[rev-vdW-DF2] HCOOH on Ru(0001) with 5.9 preadsorbed Cl atoms per nm², surface cell area 1.02 nm²: closest O(ads)–Ru(surf) contact = 2.16 Å, longest O–C bond in the adsorbed species = 1.31 Å, intra-adsorbate C–H bond length = 1.10 Å, intra-adsorbate O–H bond length = 1.01 Å